Within PW6B95-D3(BJ)//ωB97X-D3(BJ), the reaction HfCl4(g) + SiH2Cl2(g) → Hf(SiHCl2)Cl3(g) + HCl(g) (remark: not checked against measurements; the saddle lies below the separated products) is found to have a Δ‡H at 298 K (singlet PES, referenced to separated reactants) of 180.2 kJ/mol.
Within RPBE//PBE0-D3(BJ), the gas-phase reaction Rh(MeCp)(chd) → Rh(cyclo[CH2CHCHCHCHCH]) + cyclo[C(CH3)CHCH2CHCH] (chd: 1,3-cyclohexadiene) (remark: the same calculation in ωB97M-V missed its lab check on main-group barriers; the saddle lies below the separated products) is found to have a ΔH‡_298 (single step) of 256.2 kJ/mol.
Within r²SCAN-D4//ωB97X-D3(BJ), the gas-phase oxygen transfer MoO2Br2 + CO → MoOBr2 + CO2 (remark: the same calculation in ωB97M-V missed its lab check on activation energies) is found to have a Δ‡H at 298 K (singlet PES, referenced to separated reactants) of 90.8 kJ/mol.
Within CCSD(T)//PBE0-D3(BJ), the gas-phase reaction RuCl3 + H2 → RuHCl2 + HCl (remark: not checked against measurements; the program warned about an electronic state; oxidative addition wasn't searched) is found to have a single-step enthalpy barrier at 298 K from separated reactants of 28.8 kJ/mol.